DFT results

compound; symmetry; method; remark; electronic density of states near the Fermi level (within about 0.2 eV) [states/eV per atom]; Fermi-surface average of vF [10⁵ m/s]; spin polarisation near the Fermi level [%]; maximum local spin moment [μB]; measured
rock-salt MnTe; Fm3̄m; r2SCAN meta-GGA; not the ground state; 0.182; 4.664; 59.14; 4.497; MnTe (NiAs type, P63/mmc): ordered moment = 5 μB (for Mn)